DFT results

Calculations on Cs3HSe2O8 [C2/m] with r2SCAN (remark: doubtful: the cell's symmetry or starting geometry may have kept it from a lower structure) yield a calculated widest gap in the density of states around EF of 4.826 eV and a calculated HOMO-LUMO gap of 4.826 eV.

Calculations on the (110) surface plane of Rh5Pd [P4/mmm] (d_slab = 7.6 Å) with vdW-DF (remark: doubtful: it includes the strain energy of another functional's geometry) yield an E_surf of 2.1 J/m2.

With PBEsol, we obtain for a neutral Sn vacancy in ordered Sn0.25Ge0.75 [Cmcm] (in the germanium-rich limit, using a cell of 32 atoms) a formation energy E_f of 2.6 eV.

With SevenNet-l3i5 (machine-learned potential), we obtain for Ni6GeTe2 [I4mm] a VRH shear modulus G of 28.53 GPa, a Young's modulus (Voigt–Reuss–Hill average) of 78.28 GPa, an elastic stiffness coefficient c11 of 142.5 GPa, an elastic stiffness coefficient c12 of 70.14 GPa, an elastic stiffness coefficient c13 of 88.90 GPa and an elastic stiffness coefficient c33 of 135.0 GPa.

With PBEsol, we obtain for Cd substituting for Sc in Sc2WRh9 [P4/mmm] (1 in every 8 substituted) an energy of substitution of 2.6 eV.

Calculations on the (110) surface plane of cubic Li2S (d_slab = 4.0 Å) with vdW-DF (remark: doubtful: it includes the strain energy of another functional's geometry) yield an E_surf of 0.6 J/m2.

Calculations on Mg3Se2Te [Cc] with HISS yield a calculated minimum direct band gap of 3.622 eV.

With r2SCAN, we obtain for PtPdSi [Pnma] a lattice parameter along the a axis of 6.435 Å, a b lattice parameter of 3.743 Å and a c lattice constant of 7.226 Å.